| Compound | Method | Remark | Result |
|---|---|---|---|
| PdCu₃ (100)/rhombohedral Al₂O₃ (11-23) interface | r2SCAN+rVV10 with HSE06 band edges | this method failed a lab check: a barrier's change between two metals on one substrate | electron barrier 4.69 eV; hole barrier 3.50 eV |
| SrS (100)/LaOS (201) heterojunction | r2SCAN+rVV10 with HSE06 band edges | - | valence offset (film less substrate) -0.728 eV; conduction offset (film less substrate) 0.175 eV |
| ScAlN₂ (010) [wurtzite (10-10)] on top of SrF₂ (110) | r2SCAN+rVV10 | - | work of separation 1.08 J/m²; shortest distance across 2.12 Å; interface dipole 1.85 eV |
| ZnSe₂ (110)/CuGaTe₂ (110) heterojunction | r2SCAN+rVV10 with HSE06 band edges | - | valence offset (film less substrate) -0.486 eV; conduction offset (film less substrate) -0.0328 eV |